Simulation summary

With r²SCAN+rVV10, we obtain for the ligand transfer F* + AlCl(CH3)2 → CH3* + AlFCl(CH3), which hands CH3 to a top Hf atom (originally bonded to 5 F and 3 O) on fluorinated (1̄11) surface of monoclinic HfO₂ with 18.3 F atoms per nm² (1.31 nm² cell) (remark: other bonds change too; the starting site has a lower form; the surface is metastable, as it has a lower form) a length of the newly formed C-Hf bond in the product of 2.19 angstrom.

With r²SCAN+rVV10, we obtain for the ligand transfer F* + AlCl(CH3)2 → CH3* + AlFCl(CH3), which hands CH3 to the added Hf atom (originally bonded to 6 F) on HfF₄(100) with a single HfF₄ unit added (1.52 nm² cell) a length of the newly formed C-Hf bond in the product of 2.16 angstrom.